Calculated properties

Compound	Case	Functional	Remark	Relative energy (rutile = 0) [meV per formula unit]
Ga/Sb co-substituted anatase TiO2 with 1 Ga and 1 Sb on the Ti sublattice per 8 f.u.	most stable configuration found, fully relaxed cell	r2SCAN+rVV10	this method missed its lab check; these methods wrongly put other TiO2 phases below rutile	71.8
Si-doped anatase TiO2 (1 Si replacing Ti per 8 f.u.)	at equilibrium lattice parameters	HSE06 on r2SCAN+rVV10 geometries	the same calculation in r2SCAN+rVV10 missed its lab check; these methods wrongly put other TiO2 phases below rutile	-78.4
brookite TiO2 with 2 La substituting for Ti and 1 O vacancy per 16 formula units	most stable configuration found, fully relaxed cell	r2SCAN+rVV10	this method missed its lab check; the rutile cell is partly reconstructed; the rutile cell can't hold a distortion that may lower it; the brookite cell is partly reconstructed; these methods wrongly put other TiO2 phases below rutile; the brookite cell's phonons weren't tested	-57.5
Y/Ta-substituted TiO2 with the α-PbO2 crystal structure (1 Ti-site Y and 1 Ti-site Ta per 8 f.u.)	most stable configuration found, fully relaxed cell	r2SCAN+rVV10	this method missed its lab check; the α-PbO2-type cell is partly reconstructed; these methods wrongly put other TiO2 phases below rutile; the α-PbO2-type cell's phonons weren't tested	-94.0
α-PbO2-type TiO2	at equilibrium lattice parameters	r2SCAN+rVV10	this method missed its lab check; these methods wrongly put other TiO2 phases below rutile; the α-PbO2-type cell's phonons weren't tested	-26.6
α-PbO2-type TiO2 with 2 Sc for Ti and 2 Cl for O in 8 formula units	lowest arrangement found, stress-free	LDA	the same calculation in r2SCAN+rVV10 missed its lab check; the α-PbO2-type cell is partly reconstructed; these methods wrongly put other TiO2 phases below rutile; the α-PbO2-type cell's phonons weren't tested	-8.0
anatase TiO2 with 1 Dy for Ti and 1 F for O in 8 formula units	lowest arrangement found, stress-free	r2SCAN+rVV10	this method missed its lab check; the anatase cell is probably only metastable; these methods wrongly put other TiO2 phases below rutile	-29.7
Sc/V-substituted TiO2 with the α-PbO2 crystal structure (1 Ti-site Sc and 1 Ti-site V per 8 f.u.)	most stable configuration found, fully relaxed cell	r2SCAN+rVV10	this method missed its lab check; these methods wrongly put other TiO2 phases below rutile; the α-PbO2-type cell's phonons weren't tested	-40.5
α-PbO2-like TiO2 with 2 Ti → Al and 1 O vacancy per 12-formula-unit cell	1 SQS cell, stress = 0	r2SCAN+rVV10	this method missed its lab check; these methods wrongly put other TiO2 phases below rutile; the α-PbO2-type cell's phonons weren't tested	6.4
8-formula-unit anatase TiO2 cell containing 2 substitutional Sc_Ti and 2 interstitial H_i	most stable configuration found, fully relaxed cell	LDA	the same calculation in r2SCAN+rVV10 missed its lab check; these methods wrongly put other TiO2 phases below rutile	22.6
anatase TiO2 with 1 Zn for Ti and 2 Sb for Ti in 8 formula units	lowest arrangement found, stress-free	PBEsol	the same calculation in r2SCAN+rVV10 missed its lab check; these methods wrongly put other TiO2 phases below rutile	42.3
Y/Ta-substituted TiO2 with the α-PbO2 crystal structure (1 Ti-site Y and 1 Ti-site Ta per 16 f.u.)	most stable configuration found, fully relaxed cell	LDA	the same calculation in r2SCAN+rVV10 missed its lab check; the rutile cell can't hold a distortion that may lower it; these methods wrongly put other TiO2 phases below rutile; the α-PbO2-type cell's phonons weren't tested	-52.3